DFT results

crystal  space group  case  theory  remark  E$_{form}$ [eV]
B1 AgBr  -  V$_{\mathrm{Br}}^{×}$ center, 32-atom cell, Ag-rich  revTPSS  doubtful: it includes the strain energy of another functional's geometry  0.74
Mo$_{2}$S$_{3}$Se  No. 156  S$_{\mathrm{Mo}}^{×}$ center (next to 6 S), 24-atom cell, from the pure elements  PBE+D3(BJ)  -  6.18
CuAl2SiN4  P-6m2  neutral Al-on-Cu antisite, 32-atom cell, from the pure elements  PBEsol  -  -3.99
Cu$_{2}$NF  No. 115  V$_{\mathrm{N}}^{×}$ center, 32-atom cell, from the pure elements  PBEsol  doubtful: it includes the strain energy of another functional's geometry  -0.56
BaHfS3  I4/mcm  neutral Hf vacancy, 30-atom cell, from the pure elements  PBEsol  doubtful  8.55
LaBN2  P-1  neutral B interstitial, 24-atom cell, from the pure elements  PBE  doubtful: it includes the strain energy of another functional's geometry  3.82
Hg$_{2}$SSe  No. 156  V$_{\mathrm{Se}}^{×}$ center, under -0.75% of biaxial strain in the (0001) plane, 36-atom cell, from the pure elements  MACE-MPA-0 (machine-learned potential)  -  1.63
SnSi4C5  Cm  neutral C vacancy (site 3 of 5), 30-atom cell, from the pure elements  PBE  doubtful: it includes the strain energy of another functional's geometry  4.54